formula & space group & functional & real relative permittivity (n² − k²) at 633 nm & imaginary part of the relative permittivity at 633 nm \\
\hline
Ho$_{2}$Ni$_{3}$B$_{6}$ & Cmmm & DFT-r2SCAN & -5.2 & 19 \\
Zr$_{5}$C$_{4}$O & Immm & DFT-r2SCAN & 2.5 & 5.7 \\
Hf$_{2}$Zn$_{3}$Ga & Pmm2 & DFT-r2SCAN & 3.6 & 17 \\
LaCuGe$_{3}$ & Cmmm & DFT-r2SCAN & -2.8 & 16 \\
CeRu2Al10 & Cmcm & DFT-r2SCAN & 8.1 & 30 \\
NbV$_{2}$W$_{2}$ & R$\bar{3}$m & DFT-r2SCAN & -2.2 & 27 \\
Ti$_{2}$V$_{2}$Al$_{3}$ & Cmmm & DFT-r2SCAN & 0.70 & 25 \\
C1 Nd1 Rh3 & Pm3̄m, cubic & DFT-r2SCAN & 16 & 20 \\
Ca3PdSi3 & Cmcm & DFT-r2SCAN & 1.6 & 16 \\
SrMg$_{4}$Sn$_{3}$ & P4/mmm & DFT-r2SCAN & 24 & 18 \\
FrZn$_{2}$F$_{6}$ & P$\bar{3}$1m & DFT-r2SCAN & 1.9 & 1.4 \\
Nd2BiN & P4/nmm & r2SCAN+rVV10 & 12 & 8.8 \\